Computed values

compound & space group & method & sizes of spin moments (with spin-orbit coupling, Np) [μB] \\
\hline
Li3La2NpSe6 & C2/m & r2SCAN+rVV10 & 3.57 \\
Li2Y2NpS6 & C2/m & DFT-r2SCAN & 2.76 \\